Computed values

## Sc₅Os₂O₁₂ (C2/m)
r²SCAN results
total magnetic moment per atom: 0.0 μB/atom

## CdCN₂ (R3̄m)
HSEsol results
calculated direct band gap: 3.67 eV
calculated band gap with SOC: 3.59 eV
mass density: 4.91 g/cm³
energy above the lowest-energy combination of other phases: 62 meV per atom

## MgCu4P2 (R-3m)
r²SCAN results
V/N: 14 Å3/atom

## La₂Sc₂O₅ (Imma)
r²SCAN results
formation enthalpy: -3.5 eV/atom

## CaMg₂Te₃ (P6₃/mmc)
r2SCAN+rVV10 results
formation enthalpy: -1.3 eV/atom

## Sn₃Ta₅O₁₅ (Cm)
r²SCAN results
formation enthalpy: -2.6 eV/atom

## Sc₃Hf₂N₄ (C2/m)
r²SCAN results
V/N: 13 Å3/atom

## Cu₅Sn₄Sb₂ (P3̄m1)
r²SCAN results
calculated electronic band gap: 0.0 eV

## K₂Sn₃O₇ (P1̄)
r2SCAN+rVV10 results
mass density: 4.75 g/cm³
energy above the lowest-energy combination of other phases: 55 meV per atom
cohesive energy (E_coh): 4.59 eV/atom

## HfTaB₂C (R3m)
r²SCAN results
shear modulus of elasticity: 210 GPa
modulus of elasticity: 505 GPa

## Ba₆RuSn₂ (Fm3̄m)
r2SCAN+rVV10 results
formation enthalpy: -0.3 eV/atom

## Co₄IrPt₄ (C2/m)
r²SCAN results
largest local moment: 2.18 Bohr magnetons
saturation magnetic polarisation J_s: 0.98 T
spin polarization ratio at the Fermi energy (absolute value): 54 %
energy by which FM order is favored over the best competing order: 32.3 meV per magnetic atom

## MnP-type FeP
r²SCAN results
largest local moment: 1.17 Bohr magnetons
saturation magnetic polarisation J_s: 0.00 T
spin polarization ratio at the Fermi energy (absolute value): 0.00 %
energy by which FM order is favored over the best competing order: -74 meV per magnetic atom
observed: ordered moment = 0.41 μB (MnP type, for Fe, double helix)

## Cu₁₃O₇ (P1̄)
r2SCAN+U+rVV10 results
shear modulus of elasticity: 6 GPa
modulus of elasticity: 18 GPa

## Zr₂SnN (P6₃/mmc)
r²SCAN results
mass density: 7.56 g/cm³
energy above the lowest-energy combination of other phases: 54 meV per atom
cohesive energy (E_coh): 6.08 eV/atom
DOS at the Fermi level: 0.42 per eV per atom

## CrTiSbO₆ (Cmm2)
r2SCAN+U results
largest local moment: 2.43 Bohr magnetons
saturation magnetic polarisation J_s: 0.00 T
energy by which FM order is favored over the best competing order: -2 meV per magnetic atom